{"compound": "MgZn2Te3", "space_group": "P-3m1", "method": "MACE-MPA-0 (machine-learned potential)", "formation energy [eV per atom]": -0.4}